crystal	space group	case	theory	volume per atom [Å^3/atom]
PbZn2O4	Fd-3m	-	HSE06	12.1
MgPb2I6	C2/m	-1.5% uniaxial strain along [010]	HSE06+D3(BJ)	37.8
Zn2NaCsSb2	P-3m1	-	PBEsol	29.7
Bi2AsP5S12	Pm	-	r2SCAN+D3(BJ)	22.0